## hydrogen-terminated silicon (100)-(2×1) with one hydrogen atom at each end of every dimer, band of the antisymmetric C-H stretch of CH3 bonded to Si (6 modes per cell) at the reacting site after the step Si-H* + SiMe3Cl → Si-SiMe3* + HCl, lateral cell size 1.2 nm²
GGA-PBEsol results
remark: the product may have lower forms
mean harmonic wavenumber weighted by IR intensity: 3031 cm^-1

## NH2-terminated α-cristobalite SiO2(101) (4.9 NH2/nm²), band of the symmetric N-H stretch of weakly hydrogen-bonded NH2 bonded to Si (the higher in wavenumber of 2 such; 2 modes per cell) at the reacting site before the step N-H* + Hf(NEtMe)4 → N-Hf(NEtMe)3* + HNEtMe, lateral cell size 1.6 nm²
GGA-PBEsol results
remark: such values missed their lab check in r2SCAN+rVV10; one of several forms of this termination
mean harmonic wavenumber weighted by IR intensity: 3284 cm^-1

## β-Si3N4(0001) functionalized with NH2 at 6.0/nm² and NH at 6.0/nm², band of the scissor of CH2 bonded to two C (one mode per cell) at the reacting site after the step N-H* + Si(nPr)Cl3 → N-Si(nPr)Cl2* + HCl, lateral cell size 1.5 nm²
r2SCAN+rVV10 results
remark: such values missed their lab check in r2SCAN+rVV10; the product may have lower forms
wave number (harmonic): 1467 cm^-1

## m-HfO2, complex formed by S replacing O and C replacing O (S_O–C_O), charge +1, at a 3-fold site of O, C1 symmetry, local vibrational mode: the only one, shared by the defect's C and S
RPBE at r2SCAN's lattice results
remark: its lab check passed, but had no case like this; may lie within the host's longitudinal optical band
wave number within the harmonic approximation: 841 cm^-1